Compound	System	Theory	Remark	Mean effective coordination number of Dy	Mean bond length of Dy [Å]	Mean Bader charge of Dy [e]	Shortest distance from Dy to Dy [Å]	Shortest distance from Dy to O vacancy [Å]	Mean change in the bond vectors far from the dopants [Å]
freestanding anatase (I41/amd) TiO2 (101) slab with 6 cation layers	p(2×1), clean surfaces, 2 substitutional Dy at Ti sites with 1 O vacancy per 39 Å² cell, dopants in the middle of the film	r²SCAN+rVV10	not checked against measurements	5.55	2.244	2.14	3.46	0.95	0.05